Simulation summary

the gas-phase dissociative electron attachment e⁻ + SnHF → SnH⁻ + F was studied in CCSD(T)//ωB97X-D3(BJ) (remark: not checked against measurements), where its thermochemical threshold at 0 K equals 3.77 eV.
Within ωB97M-V//ωB97X-D3(BJ), the gas-phase dissociative electron attachment e⁻ + tBuF → CH3CFCH3 + CH3⁻ (parent molecule: tert-butyl fluoride) (remark: not checked against measurements) is found to have a thermochemical threshold at 0 K of 3.78 eV.
the gas-phase dissociative electron attachment e⁻ + ZnMe2(py) → ZnMe(py)⁻ (as loosely held pieces) + CH3 (py: pyridine) was studied in PBE0-D3(BJ)//ωB97X-D3(BJ) (remark: not checked against measurements), where its thermochemical threshold at 0 K equals 2.36 eV.
Within r2SCAN-D4//ωB97X-D3(BJ), the gas-phase dissociative electron attachment e⁻ + GeH3(NMe2) → GeH2(NMe2)⁻ + H (remark: not checked against measurements) is found to have a thermochemical threshold at 0 K of 1.75 eV.
Within B2GP-PLYP-D3(BJ)//ωB97X-D3(BJ), the gas-phase dissociative ionization e⁻ + 4-CF3C6H4NH2 → C7H5F3N⁺ (SMILES [NH]c1ccc(C(F)(F)F)cc1) + H + 2 e⁻ (parent molecule: 4-(trifluoromethyl)aniline) (remark: this method's mean absolute error is over its lab check's limit) is found to have a thermochemical threshold at 0 K of 12.33 eV.
Within r2SCAN-D4//ωB97X-D3(BJ), the gas-phase dissociative electron attachment e⁻ + GeH3(NEtMe) → GeH3⁻ + NEtMe (remark: not checked against measurements) is found to have a thermochemical threshold at 0 K of 1.11 eV.
Within r2SCAN-D4//ωB97X-D3(BJ), the gas-phase ion-pair formation e⁻ + Ta(NEtMe) → Ta⁻ + NEtMe⁺ (rearranged) + e⁻ (remark: not checked against measurements; an atom's spin-orbit lowering may be too small) is found to have a thermochemical threshold at 0 K of 8.81 eV.
the gas-phase dissociative ionization e⁻ + MnCpF → MnCp⁺ + F + 2 e⁻ was studied in PBE0-D3(BJ)//ωB97X-D3(BJ) (remark: not checked against measurements), where its thermochemical threshold at 0 K equals 12.04 eV.